## the reaction Al(C2H5)3* + Ti(N(CH3)2)2Cl2* → Al(C2H5)3Cl* + Ti(N(CH3)2)2Cl* on Al-terminated γ-TiAl(110)
optB88-vdW//rev-vdW-DF2 results
remark: the same calculation in rev-vdW-DF2 missed its lab check; close to its periodic image, so may depend on the cell's size; further bonds break past the saddle
Ea relative to separately adsorbed reactants: 0.80 eV